Simulation summary

Compound  System  Functional  Remark  Result
short-circuited TiN(111)/HfO2(001)/TiN(111) capacitor with a polar Pca2_1 film and Ti-terminated electrodes  8 cation planes thick, rock-salt TiN strained to fit the film, abrupt single-domain model, polarization counted from cubic fluorite, with 1 O added for each outermost cation at its top interface, polarized away from the top interface, at the interface that the polarization points toward  r2SCAN+rVV10  not checked against measurements  areal density of contacts from the film's O to the electrode's Ti 12.7 per nm²; shortest length of contacts from the film's O to the electrode's Ti 1.98 Å; mean length of contacts from the film's O to the electrode's Ti 2.11 Å; areal density of contacts from the film's Hf to the electrode's Ti 28.0 per nm²; shortest length of contacts from the film's Hf to the electrode's Ti 2.85 Å; mean length of contacts from the film's Hf to the electrode's Ti 3.30 Å
a shorted capacitor of polar (Pca21) ZrO2 (001) between Ti-ended TiN(111) electrodes  8 cation planes thick, rock-salt TiN strained to fit the film, abrupt single-domain model, polarization counted from cubic fluorite, with 1/2 F added for each outermost cation at its top interface, polarized toward the top interface, at the interface that the polarization points away from  r2SCAN+rVV10  not checked against measurements  areal density of contacts from the film's O to the electrode's Ti 22.5 per nm²; shortest length of contacts from the film's O to the electrode's Ti 2.07 Å; mean length of contacts from the film's O to the electrode's Ti 2.15 Å; areal density of contacts from the film's Zr to the electrode's Ti 26.3 per nm²; shortest length of contacts from the film's Zr to the electrode's Ti 2.93 Å; mean length of contacts from the film's Zr to the electrode's Ti 3.47 Å